First-principles data

Calculations on ordered Mg$_{0.5}$Zn$_{0.5}$Pt (I4/mmm, no. 139) with r²SCAN yield a V$_{zz}$ at the Mg nucleus of -0.78 ×10²¹ V/m², an electric field gradient asymmetry η at the magnesium nucleus of 0.00, a Mg NQCC (absolute value) of 3.76 MHz, a maximum magnesium nuclear quadrupole resonance (NQR) frequency of 1.13 MHz, a V$_{zz}$ at the Zn nucleus of -2.21 ×10²¹ V/m² and an electric field gradient asymmetry η at the zinc nucleus of 0.00.